1. Na₂CsNbO₄ [I4̄2m]: HSE06 (remark: without LO-TO splitting) highest-frequency Γ mode without LO–TO splitting 829 cm^-1
2. NbRh5 [Cmmm], +2.4% biaxial strain in the (001) plane: LDA density of states within about 0.2 eV of the Fermi energy 0.920 states/eV per atom
3. Mn₂GeSe₄ [Cmmm], in the Mn₂SnSe₄ lattice: MACE-MPA-0 (machine-learned potential) (remark: without LO-TO splitting) highest-frequency Γ mode without LO–TO splitting 211 cm^-1
4. ordered PbHf₀.₅Zr₀.₅O₃ [P1], P = 3 GPa: HSE06 lowest optical phonon frequency at Γ (imaginary shown as negative) 14.05 cm^-1
5. Ag₂PbSnCl₆ [R3]: HSE06 calculated E_g 4.05 eV
6. cubic CsO₄Cl: HSE06+BSE electron–hole binding energy of the lowest direct excitonic state 2.522 eV, lowest bright exciton energy 6.234 eV, index of refraction at 589 nm (excitons included) 1.527; vs observed: CsO4Cl (Pnma): refractive index 1.479 (at 589 nm)
7. Na2TlBiI6 [R3]: r2SCAN+D4 orientationally averaged effective hole mass (harmonic average) 0.638 m_e
8. Hf2TaNbSiGe [C2/c]: PET-OMat-S (machine-learned potential) E_f -0.63 eV per atom
9. Ir₃Cu [P4/mmm]: PBEsol electron-phonon resistivity at 300 K 5.8 μΩ cm
10. NaYRuH₆ [F4̄3m], (111) plane strained biaxially by -0.8%: PBEsol cell volume per atom 9.2 Å³ per atom
11. Cd3Be2SeTe4 [I-4m2]: PBEsol lowest optical phonon frequency at Γ (imaginary shown as negative) 24.33 cm^-1
12. Na₃MnH₆ [R3̄], -3.6% (112̄0) biaxial strain, out-of-plane dimension fixed: HSEsol lowest optical phonon frequency at Γ (imaginary shown as negative) 66.43 cm^-1
13. Sc₃Ru₂Tl [P4/mmm]: LDA density of states within about 0.4 eV of the Fermi energy 0.450 states/eV per atom
14. WSeTe [Pm]: DD-RSH-CAM calculated E_g 1.46 eV
15. ordered Cd₀.₅Zn₀.₅Te [Pmm2], (001) plane strained biaxially by -1%: AM05 calculated E_g 0.79 eV
16. MnCo₂Pd [P4mm]: PBEsol density of states within about 0.2 eV of the Fermi energy 0.780 states/eV per atom, ⟨v_F⟩ 2.955 10⁵ m/s, spin polarization P close to the Fermi level -33.13 %, largest on-site spin moment 3.407 μB
17. RuRhNiAl3 [P4mm]: r2SCAN+rVV10 cell volume per atom 12.7 Å³ per atom
18. BaMg₂SeS₂ [Immm], -1.5% [001] uniaxial strain: HISS calculated E_g 3.08 eV
19. Nb2CrMn [Fm-3m], -2% uniaxial strain along [001]: r²SCAN mass density 8.510 g/cm3, average nearest-neighbor distance 2.648 Å, smallest first-neighbour distance of chromium 2.648 Å, maximum distance from Cr to its first-shell neighbors 2.648 Å, avg. transverse strain ε_T 0.494 %
20. molybdenum ditelluride [P6̄m2]: mTASK calculated E_g 1.18 eV; vs observed: MoTe2 (phase not stated): band gap 1.0 eV (bulk)
21. CsCl-type cobalt monosilicide [Pm3̄m], -2.25% (001) biaxial strain, out-of-plane dimension fixed: LDA net magnetic moment μ 0.08 μB per atom
22. Ra2SrSeS2 [C2/c]: PET-MAD-S 1.6+D3(BJ) (machine-learned potential) compression modulus 47 GPa
23. MnFeAl₂ [P4/mmm], (100) plane strained biaxially by -1%: MACE-MPA-0 (machine-learned potential) lowest optical phonon frequency at Γ (imaginary shown as negative) 184.4 cm^-1
24. Sc₄AgAl₃ [Pmmm]: r²SCAN lattice parameter a 3.414 Å, cell parameter along the b axis 4.777 Å, c 9.574 Å, mass density 3.921 g/cm3, average nearest-neighbor distance 2.934 Å
25. K2MgZnSTe2 [Cm]: PET-OMat-S (machine-learned potential) E_f -0.98 eV per atom
26. ordered Si₀.₅Ge₀.₅ [P6̄m2]: HSE06 calculated minimum direct band gap 1.164 eV
27. Si₂CGe [P3m1], (0001) plane strained biaxially by +1.6%: PBEsol density of states within about 0.2 eV of the Fermi energy 0.237 states/eV per atom, ⟨v_F⟩ 4.893 10⁵ m/s, ħω_p,c 1.980 eV, direction-averaged ρλ 24.25 10⁻¹⁶ Ω m², product of resistivity and electron mean free path in the ab plane 18.56 10⁻¹⁶ Ω m², product of resistivity and electron mean free path along the c direction 62.63 10⁻¹⁶ Ω m²
28. Hf₂SiC [P6₃/mmc]: HSE06 calculated E_g 0.00 eV
29. Ba₂LaRuO₆ [P1̄]: r2SCAN+D3(BJ)-ATM (remark: not the ground state) calculated E_g 0.98 eV
30. Ca₂ZnIn₃ [Cm]: PBEsol density of states within about 0.2 eV of the Fermi energy 0.376 states/eV per atom, polycrystalline shear modulus in the Voigt-Reuss-Hill approximation 27.57 GPa, E_VRH 69.08 GPa, free-carrier plasma energy averaged over all directions 3.810 eV, direction-averaged ρλ 20.56 10⁻¹⁶ Ω m², Poisson's ratio from the Hill-averaged bulk and shear moduli 0.253
31. ZnTiIrGa [F-43m]: HSE06 calculated E_g 0.73 eV
32. Co4Ni2Al5In [I4/mmm]: PET-OMat-S (machine-learned potential) compression modulus 159 GPa